DFT results

(100) W2B3 surface in #44, 7.6 Å thick film / GGA-PBEsol / surface energy: 3.80 J m⁻²
(11-20) Al6CuPt3 surface in #156, 8.4 Å thick film / HSE / workfunction: 4.74 eV
GaZn4Y in #65 / rMS-RPBEl / calculated bandgap energy: 0.00 eV
(010) Y5LaAs6 surface in #12, 6.2 Å thick film / r²SCAN / surface energy: 1.56 J m⁻²
(001) ZrY2As3 surface in #139, 16.8 Å thick film / HSE (remark: doubtful: it includes the strain energy of another functional's geometry) / surface energy: 0.71 J m⁻²
(110) SnAg2Te3 surface in #36, 20.2 Å thick film / HSE / avg. NN distance r_NN: 2.744 Å / film thickness t from the outermost nuclear positions: 18.81 Å / shortest interatomic contact: 2.662 Å
TiAl2 in P63/mmc, neutral Al vacancy (site 2 of 2), 36-atom cell / r²SCAN / mean radial displacement of the defect's first coordination shell (positive outward): -0.250 Å / greatest distance moved by any host atom: 0.424 Å
GaRh9W2 in #123, Si_Ga defect, on 1 of 4 sublattice sites / r²SCAN / a: 3.822 Å / cell parameter along the c axis: 11.47 Å / avg. dopant–NN distance (12 neighbors): 2.693 Å / relative change in mean atomic volume: -0.294 %
In3Rh2Sc3 in #189 / r²SCAN-L / density of states within about 0.4 eV of the Fermi energy: 0.620 states/eV per atom
YSc2Ir3 in P4/mmm / PET-OMat-S (machine-learned potential) (remark: without LO-TO splitting) / highest optical phonon frequency at Γ: 323 cm-1
Sc3Te4 in #65, La_Sc defect (site 1 of 2), on 1 of 12 sublattice sites / LDA / density of states within about 0.4 eV of the Fermi energy: 0.417 states/eV per atom
Au4KCs3 in #229 / AM05 / polycrystalline shear modulus in the Voigt-Reuss-Hill approximation: 8.33 GPa / polycrystalline Young's modulus (Hill): 20.23 GPa / maximum zone-centre vibrational frequency of the computational cell: 91.83 cm-1 / excess enthalpy over a mechanical mixture of Pm-3m CsAu and Pm-3m KAu: 16.47 meV/atom / Poisson's ratio (Voigt–Reuss–Hill average): 0.215 / longitudinal acoustic velocity (polycrystalline average): 1.800 km s⁻¹
Bi2Se3O10 in #15, Ni_Se defect (3-fold site), on 1 of 6 sublattice sites / r²SCAN (remark: doubtful: it includes the strain energy of another functional's geometry) / substitution energy E_sub: 2.65 eV
Y4CoPd in C2/c, (001) surface, 5.1 Å film / LDA / density of states within about 0.2 eV of the Fermi energy: 0.935 states/eV per atom
LaPtGa2Al in Imm2, (100) surface, 8.5 Å film / r²SCAN / workfunction: 3.90 eV
InI2 in Pnna, (001) surface, 16.6 Å film / SG4 / VBM depth below vacuum: 6.07 eV